First-principles data

crystal  space group  case  method  result
MgCuO2  P4/mmm  -  r²SCAN-L  near-Fermi-level density of states (DOS, window half-width ≈ 0.4 eV) 0.360 states/eV per atom; ΔH_mix relative to MgO (Fm-3m) and CuO (Fm-3m) -24.96 meV/atom
MoN  P63/mmc, #194  -  LDA  near-Fermi-level density of states (DOS, window half-width ≈ 0.4 eV) 0.424 states/eV per atom
Y2Pt  Pnma, #62  (001) slab, 13.1 Å slab  PBEsol  near-Fermi-level density of states (DOS, window half-width ≈ 0.4 eV) 0.979 states/eV per atom
Y4BiAs2Se  P2/m  Zr substituting for Y (next to 3 As, 2 Bi and 1 Se), 1 in 16  r2SCAN  near-Fermi-level density of states (DOS, window half-width ≈ 0.4 eV) 0.294 states/eV per atom
VNi3Se4  P-43m, #215  -  r2SCAN  near-Fermi-level density of states (DOS, window half-width ≈ 0.4 eV) 0.850 states/eV per atom
Mg2La2Sb2N  I4/mmm, #139  neutral La self-interstitial, 35 atoms/cell  PBEsol  near-Fermi-level density of states (DOS, window half-width ≈ 0.4 eV) 0.418 states/eV per atom
BaNiSb  P213, #198  -  PBEsol  near-Fermi-level density of states (DOS, window half-width ≈ 0.4 eV) 0.623 states/eV per atom; isotropic shear modulus μ (Hill approximation) 19.66 GPa; VRH Young's modulus 53.05 GPa; second-order elastic constant C11 80.69 GPa; second-order elastic constant C12 47.56 GPa; second-order elastic constant C44 22.05 GPa
Nb4SbSe8  F-43m, #216  -  PBEsol  near-Fermi-level density of states (DOS, window half-width ≈ 0.4 eV) 0.637 states/eV per atom